## Sn2PbSi3Ge6 in Cm
BLYP results
remark: doubtful: it includes the strain energy of another functional's geometry
enthalpy of formation: 0.17 eV per atom

## ZnGeN2 (zinc germanium dinitride) in R3m, (11-20) slab, 9.7 Å film
vdW-DF2 results
remark: doubtful: it includes the strain energy of another functional's geometry
γ_surf: 1.15 J m⁻²

## Si3As4 in P31c
PW91 results
calculated largest spacing between adjacent energy levels near the Fermi level: 0.278 eV
calculated electronic gap between occupied and empty levels: 0.278 eV

## InGaSSe in P3m1, sheet, 4 layers
PBE+D3(BJ) results
calculated energy band gap: 0.79 eV

## 1T-vanadium(IV) telluride in P-3m1
PBE+D3(BJ) results
net magnetization: 0.24 μB/atom

## MgGeN2 (magnesium germanium nitride) in P3m1, neutral N vacancy defect (next to 1 Ge), 36-atom cell
GGA-PBEsol results
remark: doubtful
M_tot per cell: 0.103 μ_B
largest on-site spin moment: 0.003 μ_B

## WMoSi4 in C2/m, neutral W vacancy, 36-atom cell, from the pure elements
PET-OMat-S (machine-learned potential) results
E_f: 3.45 eV

## In6As5P in Cm
PET-OMat-S (machine-learned potential) results
bulk modulus K: 49 GPa

## Au in Fm-3m, (111) surface, 14.1 Å film
GGA-PBE results
WF: 5.11 eV
measured: work function 5.3 eV (single crystal, (111) face)

## cubic BaSnO3 in Pm-3m, neutral Sn vacancy, 35-atom cell
GGA-PBEsol results
calculated largest spacing between adjacent energy levels near the Fermi level: 2.079 eV
calculated electronic gap between occupied and empty levels: 0.000 eV
measured: undoped BaSnO3 (perovskite, Pm-3m): band gap 3.1 eV

## (10-10)-oriented wurtzite magnesium monoxide surface, 11.5 Å film
GGA-PBE results
ionisation energy: 5.39 eV
measured: MgO (Fm-3m): ionisation energy 6.7 eV (MIES)

## GeBi2S2Te2, Cl atom occupying a S lattice site (6-fold site) in a sheet, 1 in 8
GGA-PBEsol results
unit-cell parameter a: 4.113 Å
thickness between the outermost atoms: 10.52 Å
mean dopant–neighbour distance over the 6 closest atoms: 3.066 Å
relative change in area per atom: 1.115 %

## KH (potassium hydride) in Fm-3m
HSE06 hybrid DFT results
calculated energy band gap: 4.53 eV

## (111)-oriented L12 LaPd3 surface in Pm-3m, 4.8 Å film
GGA-PBE results
WF: 3.21 eV

## ordered Ga0.8Al0.1In0.1As in P-4
PET-OMat-S (machine-learned potential) results
bulk modulus K: 58 GPa

## CoPd in P-6m2
PBE+rVV10L results
net magnetization: 1.12 μB/atom
measured: CoPd (Fm-3m): saturation moment per atom 1.16 μB (extrapolated to 0 K and infinite field, magnetic induction)

## cadmium mercury selenide (CdHg2Se3) in P3m1, Ag atom occupying a Hg lattice site (site 1 of 2), 1 in 8
GGA-PBEsol results
ΔE_sub: 0.74 eV

## SnSi2Ge3 in P3m1, neutral Si on the Ge site (next to 3 Si and 1 Sn), 24-atom cell
r2SCAN meta-GGA results
mean outward displacement of first-shell atoms from the defect site: -0.033 Å
maximum host-atom displacement: 0.041 Å

## ordered In0.25Ga0.75As0.75Sb0.25 in Cm
PBE+D3 results
remark: doubtful: it includes the strain energy of another functional's geometry
enthalpy of formation: -0.25 eV per atom

## bismuth ruthenium oxide (BiRuO3) in R3c, neutral Bi on the Ru site, 30-atom cell
GGA-PBE results
mean outward displacement of first-shell atoms from the defect site: 0.193 Å
maximum host-atom displacement: 0.421 Å

## Au3In in Pmmn, (100) surface, 9.6 Å film
GGA-PBE results
density of states within about 0.2 eV of the Fermi energy: 0.438 states/eV per atom

## Ti3VC2N2 in R3m
LAK results
density of states within about 0.4 eV of the Fermi energy: 0.406 states/eV per atom

## (100)-oriented ordered Hf0.5Ti0.5Si surface in Pmn21, 7.4 Å film
GGA-PBE results
WF: 3.76 eV

## ordered Ga0.6Al0.4P0.4As0.6 in R3m, neutral interstitial H, 30-atom cell, from the pure elements
GGA-PBEsol results
remark: doubtful: it includes the strain energy of another functional's geometry
E_f: 1.57 eV